compound; system; functional; remark; result
hydrogen-passivated Si(100)-2×1 surface with a single H on every dimer atom; Cl atom (bonded to Si of the surface) of reacted GeCl4 (split into Cl3Ge (on Si) and Cl (on Si)), surface concentration Γ = 0.85 nm⁻²; PBEsol ΔSCF on r²SCAN+rVV10 geometries; "not checked against measurements; other products may be lower"; Cl 2p3/2 core-level shift (CLS) from the line of Cl bound to Ge in gas-phase GeCl4 -2.69 eV
α-Al2O3 (0001) (hydroxylated, bridging OH: 15.3 nm⁻²); "Cl atom (bonded to Al; accepting 2 H bonds from O; one of 3 alike) of intact adsorbed AlCl3, surface concentration Γ = 0.73 nm⁻²"; HSE06 ΔSCF on r²SCAN+rVV10 geometries; not checked against measurements; Cl 2p3/2 core-level shift (CLS) from the line of Cl bound to Al in gas-phase AlCl3 -2.76 eV
clean Mo(110) surface; Cl atom (bonded to 3 Mo of the surface) of reacted MoO2Cl2 (split into ClMo (on Mo), 2 × O (on Mo) and Cl (on Mo)), surface concentration Γ = 0.89 nm⁻²; r²SCAN ΔSCF on r²SCAN+rVV10 geometries; "not checked against measurements; other products may be lower"; "ΔE_B(Cl 2p3/2) relative to Mo-bonded Cl in MoO2Cl2 gas with the surface's pre-adsorption work function added -2.59 eV; Cl 2p3/2 initial-state shift vs. Mo-bound Cl in MoO2Cl2(g), adsorbate-free surface work function added 0.28 eV; final-state relaxation contribution to the Cl 2p3/2 chemical shift from chlorine bonded to molybdenum in the free MoO2Cl2 molecule, vacuum-referenced by adding the adsorbate-free surface's work function -2.87 eV"
(101) surface of α-cristobalite SiO2 with a single-silanol density of 4.9 nm⁻²; "Cl atom (in CH3Cl3MoO; bonded to Mo; accepting an H bond from O; one of 3 alike) of the adsorbed product of the step O-MoCl4* + MeOH → O-MoCl3(OMe)* + HCl (earlier: MoCl5 binds at O-H and loses Cl as HCl), surface concentration Γ = 0.61 nm⁻²"; r²SCAN ΔSCF on r²SCAN+rVV10 geometries; "not checked against measurements; the product may have lower forms"; "Cl 2p3/2 core-level shift (CLS) from the line of Cl bound to H in gas-phase HCl -2.91 eV; Cl 2p3/2 binding-energy shift excluding final-state relaxation, relative to Cl bound to H in gaseous HCl -0.40 eV; final-state relaxation contribution to the Cl 2p3/2 chemical shift from chlorine bonded to hydrogen in the free HCl molecule -2.51 eV"